Calculated properties

## a-InGaZnO4 cooled at a rate of 270 × 10¹² K/s, In atom (bonded to 6 O; to 5 O without the defect; 2.81 Å from the defect) at interstitial H (charge -1; as a hydroxyl; nearest metals In at 2.5 Å, In at 2.5 Å, In at 2.8 Å, Zn at 2.8 Å and In at 3.0 Å)
LAK on r2SCAN geometries results
remark: such values missed their lab check, which had only other elements; a learned potential made the glass; metals trap two of the electrons, and in HSE06 such forms are almost never as stable as charge +1
¹¹⁵In C_Q: 206 MHz